{"formula": "Ag5In2Cl12", "sg": "C2/m", "xc": "r²SCAN+rVV10", "mean onsite force constant of the silver atoms [N/m]": 58, "mean onsite force constant of the indium atoms [N/m]": 156, "mean onsite force constant of the chlorine atoms [N/m]": 67}
{"formula": "CsMnO4 (caesium permanganate)", "sg": "No. 62", "xc": "DFT-r2SCAN", "mean onsite force constant of the cesium atoms [N/m]": 32, "mean onsite force constant of the manganese atoms [N/m]": 1142, "mean onsite force constant of the oxygen atoms [N/m]": 284}
{"formula": "FeOSe", "sg": "No. 14", "xc": "DFT-r2SCAN", "mean onsite force constant of the iron atoms [N/m]": 95, "mean onsite force constant of the oxygen atoms [N/m]": 97, "mean onsite force constant of the selenium atoms [N/m]": 134}
{"formula": "MnCoRhGa", "sg": "F-43m", "xc": "DFT-r2SCAN", "mean onsite force constant of the manganese atoms [N/m]": 164, "mean onsite force constant of the cobalt atoms [N/m]": 130, "mean onsite force constant of the rhodium atoms [N/m]": 183, "mean onsite force constant of the gallium atoms [N/m]": 143}